Task: estimate the PBEsol ΔSCF on r2SCAN+rVV10 geometries result for an In atom (bonded to 3 C, and to N of the surface) of intact adsorbed InMe3 on silicon (100) surface (2×1) whose dimers each carry one hydrogen atom and one NH<sub>2</sub> group, with all the groups on the same side of the row (adsorption density 0.85 nm⁻²) (remark: not checked against measurements).
Answer: indium 3d5/2 core-electron binding energy relative to that of In bonded to 3 C in an isolated In(CH₃)₃ molecule -2.71 eV

Task: estimate the r2SCAN result for rhombohedral Sn<sub>2</sub>Li<sub>5</sub> (space group R-3m) (structure optimized with r2SCAN).
Answer: Fermi velocity averaged over the Fermi surface 9.07 ×10⁵ m/s